Computed values

crystal; symmetry; system; functional; remark; result
adlayer of Cp on Al-terminated D023-ZrAl3(110); -; 2.45 nm² cell; rev-vdW-DF2; -; "work function at a coverage of 4.9 per nm² 4.25 eV; adsorbate Bader charge, averaged over the adlayer, at 4.9 adsorbates/nm² -0.77 e"
tantalum carbide; No. 225; in shear on (110) along [1-10], other stresses relaxed; r2SCAN; -; lowest vibrational frequency of a small supercell strained 7% in shear (rigid translations removed, imaginary shown as negative) 0.84 THz
amorphous SiO₂ surface with 4.1 OH nm⁻²; -; etch step (*O)3Si(OH) + HF(g) → (*O)2SiF(OH) + *OH (HF breaking the Si-O back bond, with a neighbouring group of the surface as the proton's relay), at a site where one Si atom starts bonded to O at 1.60, O at 1.63, O at 1.64, O at 1.64 Å, 1.45 nm² cell; rev-vdW-DF2//r2SCAN+rVV10; "not checked against measurements; one patch of a glass that a learned potential made; one site of one small amorphous model; the surface is metastable, as it has a lower form"; "reaction energy relative to the separated reactants 0.18 eV; reaction energy ΔE = E(product) − E(separated reactants), most favorable site found -1.55 eV"
surface-fluorinated monoclinic HfO₂(1̄11) (F areal density 18.3 nm⁻²); -; one impact of a neutral 50 eV Ar atom, incident along the normal, aimed at a point 0.1 Å from the highest Hf atom, on a line that passes 0.54 Å from F 1.8 Å above the top and 0.10 Å from Hf at the top, slab at 0 K; PBEsol on r2SCAN geometries; "not checked against measurements; one trajectory, not a mean"; lasting change in total energy on going from the undisturbed target and free incident particle to the relaxed target plus any departed particles at rest 8.02 eV
2H-MoTe2; P63/mmc; Li on Mo's site; HSE06; -; "ZPL position for electron capture by a center of charge 0 0.89 eV; relaxation energy E_rel (electron capture, initial charge 0) 0.10 eV; mean phonon energy E_ph for capture of an electron by the 0 charge state 18 meV; lower-bound estimate of the Huang–Rhys parameter S for electron trapping in charge state 0 5.7; classical NMP barrier (e⁻ capture, initial charge state 0) 1.52 eV; PL peak position for radiative electron capture by the 0 charge state 0.79 eV"
surface reaction (CH₃)₃CNH₂* → (CH₃)₃CNH* + H* on the (110) face of molybdenum with 1.1 preadsorbed C6H5CH3 per nm²; -; 1.75 nm² cell; RPBE//rev-vdW-DF2; any barrier to entering the layer is left out; E_TS − E(gas-phase reactant) 0.72 eV
a-GaZnO (Ga:Zn = 1:2); -; "O atom (bonded to 1 Ga and 3 Zn; 3.20 Å from the defect) at an O vacancy (charge 0; the missing O was bonded to 1 Ga and 3 Zn; nearest metals Zn at 1.4 Å, Ga at 1.7 Å, Zn at 1.9 Å, Zn at 2.4 Å and Zn at 3.4 Å)"; r2SCAN; "such values missed their lab check; a learned potential made the glass"; "¹⁷O quadrupolar coupling constant C_Q -3.64 MHz; quadrupole asymmetry parameter η 0.55"
Zn₄SeS₃; No. 215; Mnᵢ, an ordered alloy; r2SCAN with HSE06 band edges; "a lower state may be missing; less sure for a partly filled d or f shell; a charge may not be stable; the host's gap may be too narrow"; "(0/+1) donor level above the valence band 2.84 eV; (0/+1) donor level below the conduction band 0.19 eV; (-1/0) acceptor level above the valence band 2.97 eV; (-1/0) acceptor level below the conduction band 0.06 eV"
monoclinic zirconia; -; N_O, on the O site with 4 Zr neighbours at a mean 2.21 Å, net spin 1 μB at charge 0 and 0 μB at charge -1, in a metastable form at charge 0; r2SCAN; "one charge is never the lowest (negative U); such values missed their lab check"; "accepting-mode phonon energy ħΩ for charge state 0, along the 0/-1 configuration coordinate 34 meV; reorganisation energy λ for q = -1, starting at the q = 0 equilibrium geometry 1.09 eV; mean number of phonons emitted (Huang–Rhys factor) on relaxing in charge state -1 from the charge 0 geometry 23; accepting-mode phonon energy ħΩ for charge state -1, along the 0/-1 configuration coordinate 41 meV; photoluminescence linewidth at 0 K for recombination of a conduction-band electron with the defect in charge state 0 0.55 eV"
Ag at the Σ5 (310)[001] symmetric tilt grain boundary in bcc W; -; 1.26 solute atoms per nm²; PBEsol; the same calculation in r2SCAN missed its lab check; most negative segregation energy among the sites, from the most stable site in bulk W (negative = attractive) -0.84 eV
a-GaZnO (Ga:Zn = 2:1); -; "O atom (bonded to 1 Ga and 2 Zn; 3.90 Å from the defect) at an O vacancy holding one H (charge -1; as H on metal; the missing O was bonded to 2 Ga and 2 Zn; nearest metals Ga at 1.8 Å, Zn at 2.1 Å, Zn at 2.1 Å, Ga at 2.4 Å and Ga at 3.3 Å)"; r2SCAN; "not checked against measurements; a learned potential made the glass; metals trap two of the electrons; includes a lasting rearrangement of the glass; without the cell's charged background, about 0.2 eV higher per unit of positive charge; with the core hole its sign may differ"; "initial-state O 1s core-level binding energy shift relative to the O average in the defect-free film -0.42 eV; initial-state chemical shift of the O 1s XPS binding energy from the same atom's defect-free value -0.50 eV"
Cu(C2H4) adsorbed on Al/Cu-terminated θ-CuAl2(101); -; -; rev-vdW-DF2; -; "total net Bader charge summed over the adsorbate atoms -0.62 e; Δφ on adsorption at 1.41 nm² per adsorbate -0.37 eV; highest harmonic vibrational frequency of the adsorbate 3142 cm⁻¹"
HZO; No. 7; N_O-Ta_Hf, polar orthorhombic phase, Hf and Zr in alternate (001) planes, charge +1, spin 1/2, on the O site with 2 Hf and 1 Zr at a mean 2.11 Å, about C1 symmetry, nucleus: Zr with 6 O at 2.03 to 2.26 Å and 1 N at 2.28 Å, 2.28 Å from the atom with the most spin; DD-PBE0 on HSE06 geometries; "not checked against measurements; this charge is never the stable one"; quadrupolar coupling constant of ⁹¹Zr -24.2 MHz
(2×1)-reconstructed Si(100) surface with one Si–OH and one Si–H per dimer, all Si–OH on the same side of the row; -; "C atom (in C12H31MoN4; bonded to 3 H and N; C-N 1.47 Å; one of 2 alike) of reacted Mo(NtBu)2(NMe2)2 (turned into C12H31MoN4 (with H from the slab, on O)), coverage 0.42 per nm²"; HSE06 ΔSCF on r2SCAN+rVV10 geometries; "its lab check passed, but had no case like this; the surface is metastable, as it has a lower form; other products may be lower"; binding energy E_b of the carbon 1s level with respect to the vacuum level of the surface without adsorbates (calibrated to one measured line) 290.00 eV
diffusion of the interstitial O along the coincidence interface of C54 TiSi2(001) with N-terminated wurtzite AlN(000-1); -; matched at 4:9 surface cells, rotated by 0.1°, AlN strained by 2.5% and 1.9%, with a the shortest axis and c the longest; PBEsol; "the same calculation in r2SCAN missed its lab check; an idealized interface"; segregation energy relative to the same defect in bulk TiSi₂ (negative = favourable) -2.74 eV
cubic indium oxide; -; Cd_In, on the In site with 6 O neighbours at a mean 2.19 Å, net spin 2 μB at charge +1 and 1 μB at charge 0; DD-r2SCAN; "the same atoms are lower as another defect; such values missed their lab check"; photoluminescence linewidth at 0 K for recombination of a conduction-band electron with the defect in charge state +1 0.40 eV
InGaZnO₄ (R3m) containing 1.4×10²¹ cm⁻³ of Ta_Ga defects (11.1% of Ga sites); -; crystal with Ga and Zn in separate layers, periodic array of neutral dopants, at the undoped r2SCAN lattice, site symmetry m, no spin-orbit coupling; LAK on r2SCAN geometries; "not checked against measurements; another form is close in energy, and other methods may prefer it"; "Fermi energy measured from the bottom of the conduction band for rigid filling of the undoped host bands with as many electrons 1.848 eV; electronic density of states at E_F from the undoped band structure, rigidly filled with the same number of conduction electrons 3.1e+21 per eV per cm³"
GaN(10-10), with one F on each top Ga and one H on each top N; -; "surface Ga atom (bonded to 3 N, and to Cl of the adsorbate; 1.6 Å below the adsorbate-free surface's top heavy atom) beside reacted SiMe3Cl (split into C3H9FSi (with F from the slab, with no bond to the surface) and Cl (on Ga)), coverage 1.01 per nm²"; PBEsol ΔSCF on r2SCAN+rVV10 geometries; "its lab check passed, but had no case like this; other products may be lower"; Ga 2p3/2 relative binding energy (substrate line set to zero) 0.33 eV
model 2 of the a-HfO₂/a-SiO₂ interface with a nearby O vacancy and added H; -; 0.3 Å into the amorphous HfO2 from interface 1; HSE06; "one site in one model; the passivant doesn't stay bonded at the defect; an unsure charge correction; this method missed its lab check"; (+3/+1) charge transition level above the a-HfO₂ VBM 2.76 eV
C-type yttrium oxide; -; Si_Y, on the Y site with 6 O neighbours at a mean 2.28 Å, net spin 0 μB at charge +1 and 1 μB at charge 0; r2SCAN; "one charge is never the lowest (negative U); the host also self-traps holes; such barriers missed their lab check, and real ones can be far lower"; ΔE_b for hole capture, q = 0 (classical, from potential energy curves along the configuration coordinate) 2.26 eV
wurtzite Zn0.67Mg0.33O with Si on 2.08% of the cation sites and compensating vacancies on 2.08% of the cation sites; -; stress-free, one quasi-random Zn30Mg16SiO48 cell, lowest unconstrained path found for polarization reversal in 48 formula units; r2SCAN+rVV10; -; "average volume per cation in the transition-state structure 22.51 Å3; c/a ratio at the transition state 1.341; calculated band-gap energy (at the transition state) 1.7 eV"
the aqueous cleavage of the Si-Br bond of Si(SiH3)3-Br (a cluster model of silicon after a halogen's etch) by HF2⁻; -; 1 further explicit water, etchant at 1 mol/L, associative path; ωB97M-V/SMD//B3LYP-D4; "this method missed its lab check; rough, as its top isn't a saddle; with so few waters the barrier may be far off"; "gas-phase electronic contribution to the activation free energy at 25 °C -83.7 kJ mol⁻¹; contribution of implicit solvation to the free energy of activation at 25 °C 59.3 kJ mol⁻¹; ZPE correction to the activation free energy at 25 °C 7.4 kJ mol⁻¹; thermal enthalpy component of the free energy barrier at 25 °C 2.5 kJ mol⁻¹; activation entropy term −TΔS‡ at 25 °C 44.1 kJ mol⁻¹"
Au monomer on Pd(100); -; -; transition-state theory on r2SCAN+rVV10 with PBEsol's prefactor; "this method missed its lab check on barriers; the slab's magnetism may be an artefact; the prefactor is assumed, and may be tenfold off"; "Γ_ex per path for adatom exchange with a surface atom at 25 °C 9.7e-05 s⁻¹; Γ_ex per path for adatom exchange with a surface atom at 100 °C 0.19 s⁻¹; Γ_ex per path for adatom exchange with a surface atom at 250 °C 1000 s⁻¹; Γ_ex per path for adatom exchange with a surface atom at 400 °C 120000 s⁻¹"
Hf(CH3)2(NH3)Cp2 adsorbed on Hf/N-terminated HfN(100); -; -; rev-vdW-DF2; an adsorbate's ring lies on the surface, and has nearly left its metal; "total net Bader charge summed over the adsorbate atoms -1.78 e; Δφ on adsorption at 1.54 nm² per adsorbate -0.45 eV; highest harmonic vibrational frequency of the adsorbate 3430 cm⁻¹"